Simulation summary

r2SCAN+rVV10//rev-vdW-DF2 gives the reaction Ni(cyclo[CCHCHCHCH])(Cp)* → Ni(Cp)* + cyclo[CCHCHCHCH]* on Si-terminated NiSi2(111) (remark: this method puts whole depositions too far uphill) a reaction energy (each species adsorbed separately) of -0.89 eV.
DFT (r2SCAN) gives an O atom (bonded to 1 In, 2 Ga and 1 Zn; to 1 In and 3 Ga without the defect; 2.85 Å from the defect) at interstitial H (charge +1; as a hydroxyl; nearest metals Zn at 2.5 Å, Zn at 2.6 Å, Ga at 2.7 Å, In at 2.7 Å and In at 2.9 Å) in In-Ga-Zn oxide (amorphous, 2:2:1 metal atomic ratio) (remark: not checked against measurements; a learned potential made the glass; without the cell's charged background, about 0.2 eV higher per unit of positive charge; with the core hole its sign may differ) an initial-state O 1s binding-energy shift (relative to its element's mean in the defect-free film) of 0.00 eV and an initial-state O 1s binding-energy shift (relative to the same atom without the defect) of -0.30 eV.
PBE0-D3(BJ)//ωB97X-D3(BJ) gives the gas-phase dissociative ionization e⁻ + SiH2F(NsBu2) → SiH2(NsBu2) + F⁺ + 2 e⁻ (remark: not checked against measurements) a thermochemical threshold energy at 0 K of 23.83 eV.
rev-vdW-DF2 predicts that Nb(CH3NCH2) surface species on a NbSi2(10-12) slab with silicon termination has a net Bader charge on the adsorbate of 0.09 e, a work function change on adsorption (one adsorbate per 1.53 nm²) of -0.55 eV and a highest harmonic wavenumber of the adsorbate of 2989 cm-1.